First-principles data

1. an O vacancy near the interface of amorphous Al2O3 on amorphous In3GaZn2O8, 4.2 Å into the amorphous Al2O3 from interface 1, at a site bonded to 3 Al: HSE06 (remark: one site in one model; shallow levels aren't counted; a lower structure may be missing) stable defect charge from VBM to CBM of amorphous In3GaZn2O8 2 e